Computed values

thermal ALD, film: Mo3Si, starting surface: Mo3Si(110), Si-terminated, pulse sequence: MoI4, SiH2I2, doses: 10 Pa for 2 s then 100 Pa for 10 s, with 5 s purges by a mean-field microkinetic model on optB88-vdW//rev-vdW-DF2 (worse than guessing on published processes) (remark: this model missed its lab check; growth from the precursor alone may be false; some by-products' volatility is assumed; self-limited growth, off the film's composition; the amount may depend on the film's assumed reach) → net growth per cycle (GPC) of Mo at 200 °C 16 atoms/nm², net growth per cycle (GPC) of Si at 200 °C 33 atoms/nm²
amorphous In-Ga-Zn oxide (In:Ga:Zn = 1:3:6), Zn atom (bonded to 3 O; to 4 O without the defect; 3.45 Å from the defect) at interstitial H (charge -1; as a hydroxyl; nearest metals Zn at 2.4 Å, Zn at 2.4 Å, In at 2.6 Å, Zn at 2.7 Å and Zn at 2.7 Å) by LAK on r2SCAN geometries (remark: such values missed their lab check; a learned potential made the glass; metals trap two of the electrons, and in HSE06 such forms are almost never as stable as charge +1) → ⁶⁷Zn quadrupole coupling C_Q (eQV_zz/h) 14.5 MHz
zinc-blende InP [F-43m], Cd on In's site by HSE06 + a hydrogenic model with r2SCAN's band mass (remark: not checked against measurements) → (0/-) charge transition level above the VBM 0.04 eV, (0/-) charge transition level below the CBM 1.37 eV [experiment: InP (F-43m): defect level above the valence band = 56 meV (for Cd, acceptor), defect level above the valence band = 0.057 eV (for Cd, acceptor)]
single Cu adatom on the Mo(110) surface whose outermost layer is one-quarter Ag by transition-state theory on r2SCAN+rVV10 (remark: not checked against measurements; the added element's arrangement is assumed) → adatom hop rate per path along the easy diffusion direction at 25 °C 220 s⁻¹, adatom hop rate per path along the easy diffusion direction at 100 °C 22000 s⁻¹, adatom hop rate per path along the easy diffusion direction at 250 °C 4.3e+06 s⁻¹, adatom hop rate per path along the easy diffusion direction at 400 °C 8e+07 s⁻¹
reactant complex of the gas-phase abstraction Cu(acac)2 + OH → Cu(CH3C(O)CHC(CH2)O)(acac) + H2O, triplet; acac: acetylacetonate by ωB97X-D3(BJ) → C–H distance (bond broken in the reaction) 1.10 angstrom, Mayer bond index of the C-H bond that the reaction cleaves 0.95, separation of the oxygen and hydrogen atoms between which the reaction forms a bond 3.69 angstrom, Mayer bond order of the new O–H bond made by the reaction 0.00
gas-phase reaction Rh(iPr-amd)(chd) → Rh(chd) + iPr-amd, chd: 1,3-cyclohexadiene, iPr-amd: N,N'-diisopropylacetamidinato by a collision-limit estimate on PBE0-D3(BJ) (remark: not checked against measurements; a structure keeps a stray imaginary mode) → upper-bound log10 k(p→∞) at 200 °C, with k in s⁻¹ -23.5, upper-bound log10 k(p→∞) at 300 °C, with k in s⁻¹ -15.7, upper-bound log10 k(p→∞) at 400 °C, with k in s⁻¹ -10.2
monoclinic ZrO2, magnesium atom occupying a zirconium lattice site by DFT-r2SCAN (remark: this charge state isn't settled) → shortest Mg–O separation, defect charge +1 2.03 angstrom, displacement of Mg from the lattice site in charge state +1 0.43 angstrom
α-cristobalite SiO2(101) with a single-silanol density of 4.9 nm⁻², band of the bend of CH bonded to two C and Hf (the 4th highest in wavenumber of 5 such; 2 modes per cell) at the reacting site before the step O-Hf(C5H5)(NMe2)2* → O-HfH(C5H5)(NMe2)* + MeN=CH2 (earlier: HfCp(NMe2)3 binds at O-H and loses NMe2 as HNMe2), simulation cell of 1.6 nm² by r2SCAN+rVV10 (remark: such values missed their lab check in r2SCAN+rVV10) → mean harmonic wavenumber weighted by IR intensity 908 cm-1, harmonic band position after H → D exchange 731 cm-1
bare Si0.5Ge0.5(100), with buckled dimers (p(2×2)), Cl atom (bonded to Si of the surface) of reacted MoO2Cl2 (split into ClMoO2 (on Ge and Si) and Cl (on Si)), coverage 0.82 per nm² by PBEsol ΔSCF on r2SCAN+rVV10 geometries (remark: not checked against measurements; one random arrangement of the alloy; other products may be lower) → Cl 2p3/2 CLS vs. Mo-bonded Cl in gas-phase MoO2Cl2 -3.04 eV
gaseous CoHCl⁻, anion of: chlorohydridocobalt by ωB97M-V//ωB97X-D3(BJ) → spin multiplicity of the ground state 3
α-quartz GeO2, hydrogen interstitial migration, path: the lowest for long-range travel, charge +1 by DFT-r2SCAN (remark: a rival form or path lies close; not checked against measurements) → ΔV_m (> 0 if the migration barrier rises under compression) -4.4 Å³, strain derivative of the migration barrier for biaxial strain in the (001) plane (tensile positive) 25 meV/%, minimum strain derivative of the migration barrier over orientations, uniaxial stress along [100] (tensile strain positive) -13 meV/%, upper limit over orientations of the slope of hopping barrier versus tensile strain, uniaxial loading along [100] 33 meV/%
Ga⁻ production from gas-phase GaBr by electron attachment with Br atom loss by CCSD(T)//ωB97X-D3(BJ) (remark: not checked against measurements; an atom's spin-orbit lowering may be too small) → thermodynamic energy threshold E_thr at 0 K 3.86 eV